DFT results

r2SCAN+U+rVV10 run on Fe2GaCl8 (Cm) finished: hole mass (at 5° from the normal to the ab plane) = 4.0 m_e, hole mass (along b) = 13 m_e, hole mass (at 5° from a) = 46 m_e
r2SCAN meta-GGA run on LiTl2Pu3O12 (R-3m) finished: hole mass (in the ab plane) = 2.4 m_e, hole mass (along c) = 3.9 m_e
r2SCAN meta-GGA run on β-distrontium silicate finished: hole mass (along b) = 3.4 m_e, hole mass (at 20° from the normal to the bc plane) = 4.5 m_e, hole mass (at 20° from c) = 18 m_e
r2SCAN+rVV10 run on Al1 Cl8 Nb1 (Cmcm, #63) finished: hole mass (along c) = 2.4 m_e, hole mass (along a) = 7.8 m_e, hole mass (along b) = 9.3 m_e
r2SCAN+rVV10 run on Cl6 Hg3 Sn1 Te2 (C2/m, #12) finished: hole mass (along a) = 1.2 m_e, hole mass (along b) = 2.1 m_e, hole mass (normal to the ab plane) = 13 m_e
r2SCAN+rVV10 run on Ag1 Al1 Mg2 Se4 (I-42m, #121) finished: hole mass (in the ab plane) = 2.0 m_e, hole mass (along c) = 5.6 m_e
r2SCAN+U run on Cs2LiCoO4 (Fddd) finished: hole mass (along b) = 9.7 m_e, hole mass (along a) = 16 m_e
r2SCAN meta-GGA run on S7 Y2 Zr2 (Imm2, #44) finished: hole mass (along b) = 0.31 m_e, hole mass (along a) = 0.63 m_e, hole mass (along c) = 2.8 m_e
r2SCAN+rVV10 run on Cl1 H2 Lu1 O2 (Pnma, #62) finished: hole mass (along c) = 0.80 m_e, hole mass (along a) = 3.8 m_e, hole mass (along b) = 4.7 m_e
r2SCAN+rVV10 run on C11H15ClN4O2 (P-1, #2) finished: hole mass (at 4° from b) = 3.0 m_e, hole mass (at 18° from c) = 7.3 m_e, hole mass (at 13° from the normal to the bc plane) = 11 m_e
r2SCAN meta-GGA run on Li2TaNbO6 (P4mm) finished: hole mass (in the ab plane) = 2.6 m_e, hole mass (along c) = 1.1 m_e
r2SCAN meta-GGA run on Ag2 Al1 Ge1 S4 (I-4, #82) finished: hole mass (in the ab plane) = 2.3 m_e, hole mass (along c) = 1.6 m_e
r2SCAN+rVV10 run on C9H4Ag2N2O3 (C2/c, #15) finished: hole mass (at 2° from c) = 1.2 m_e, hole mass (at 2° from the normal to the bc plane) = 7.8 m_e, hole mass (along b) = 24 m_e
r2SCAN+rVV10 run on Nd1 Rb3 S6 Y2 (C2/m, #12) finished: hole mass (along b) = 0.66 m_e, hole mass (along a) = 0.66 m_e, hole mass (normal to the ab plane) = 4.2 m_e
r2SCAN+rVV10 run on C14H15ClO2 (P21, #4) finished: hole mass (along b) = 9.5 m_e, hole mass (at 31° from the normal to the bc plane) = 10 m_e, hole mass (at 8° from [10−1]) = 40 m_e
r2SCAN meta-GGA run on Cl1 Np1 O8 P2 (C2/m, #12) finished: hole mass (at 7° from a) = 3.9 m_e, hole mass (along b) = 4.6 m_e, hole mass (at 7° from the normal to the ab plane) = 27 m_e
r2SCAN+rVV10 run on C11H9F3RuS (P-1) finished: hole mass (at 2° from a) = 3.6 m_e, hole mass (at 8° from the normal to the ac plane) = 26 m_e
r2SCAN meta-GGA run on Lu2(CN2)3 (lutetium carbodiimide) (R-3c, #167) finished: hole mass (in the ab plane) = 4.1 m_e, hole mass (along c) = 1.1 m_e
r2SCAN+rVV10 run on Br4 Ga1 In1 Na2 (P2/m, #10) finished: hole mass (at 8° from the normal to the ab plane) = 0.45 m_e, hole mass (along b) = 3.9 m_e, hole mass (at 8° from a) = 4.2 m_e
r2SCAN meta-GGA run on Mo2 Ru1 Se4 (P1, #1) finished: hole mass (at 16° from [011]) = 1.8 m_e, hole mass (at 3° from a) = 1.8 m_e, hole mass (at 16° from [01−1]) = 2.5 m_e
r2SCAN+U run on Ba2 O12 Ta3 W1 (R-3m, #166) finished: hole mass (in the ab plane) = 16 m_e, hole mass (along c) = 30 m_e
r2SCAN+U+rVV10 run on I8 Mg1 Mn3 (R-3m, #166) finished: hole mass (in the ab plane) = 1.4 m_e
r2SCAN meta-GGA run on CsLu2Cu3Se5 (Cmcm) finished: hole mass (along a) = 0.59 m_e, hole mass (along c) = 1.1 m_e, hole mass (along b) = 2.1 m_e
r2SCAN meta-GGA run on F10 Hg1 Sr4 (I4/m, #87) finished: hole mass (in the ab plane) = 14 m_e, hole mass (along c) = 2.8 m_e
r2SCAN+rVV10 run on Ca5 Si2 Te2 (Cmce, #64) finished: hole mass (along c) = 2.3 m_e, hole mass (along b) = 2.7 m_e, hole mass (along a) = 11 m_e
r2SCAN meta-GGA run on Cu4 K2 S9 Sc4 (C2/m, #12) finished: hole mass (along b) = 0.37 m_e, hole mass (at 14° from c) = 1.5 m_e, hole mass (at 14° from the normal to the bc plane) = 2.3 m_e
r2SCAN meta-GGA run on Mg1 Nb1 O6 Ru1 (P42nm, #102) finished: hole mass (in the ab plane) = 3.2 m_e, hole mass (along c) = 3.8 m_e
r2SCAN+rVV10 run on C8H15N3O2S (P-1) finished: hole mass (at 17° from [110]) = 31 m_e
r2SCAN meta-GGA run on Er1 O4 Sb1 (P21/c, #14) finished: hole mass (along b) = 4.3 m_e, hole mass (at 15° from [101]) = 4.4 m_e, hole mass (at 16° from [10−1]) = 8.0 m_e
r2SCAN+U run on F4 Fe1 Ge1 (Pmn21, #31) finished: hole mass (along b) = 24 m_e, hole mass (along c) = 25 m_e
r2SCAN+rVV10 run on Cs3 Pu1 S8 Sm3 (R-3m, #166) finished: hole mass (in the ab plane) = 1.3 m_e, hole mass (along c) = 10 m_e
r2SCAN meta-GGA run on Ba1 O4 Pb3 (P-62c, #190) finished: hole mass (in the ab plane) = 1.1 m_e, hole mass (along c) = 2.0 m_e